Computed values

r2SCAN+rVV10 on r2SCAN geometries gives brittle cleavage along a (111) sheet of La solutes occupying Al lattice sites in Al (Fm-3m, #225) (1 La per 4 primitive in-plane unit cells (planar density 3.63 × 10¹⁴ cm⁻²), electrically neutral cell, fracture plane between layers initially 2.30 Å apart) (remark: the same calculation in r2SCAN missed its lab check; the guests by themselves already part the crystal) a change in the relaxed work of separation per La atom (its segregation energy from the crystal to the new surface, negative if it embrittles) of -1.57 eV and a relative change in the relaxed work of separation (from the pure crystal's) of -41.4 %.